First-principles data

Calculations on acetylacetone (enol) adsorbed on hydroxylated monoclinic ZrO2(-111), with 4.5 bridging OH per nm² (undissociated, 0.75 molecules/nm²) with r2SCAN+rVV10 (remark: at best metastable, as a reacted form is lower in r2SCAN+rVV10; a bond of the surface opens) yield a shortest O-Zr bond length between adsorbate and surface of 2.13 Å, a shortest C-O bond length between adsorbate and surface of 1.50 Å, a largest change in d(C–O) from the free to the adsorbed molecule of 0.124 Å and a largest adsorption-induced change in C-C bond length of 0.085 Å.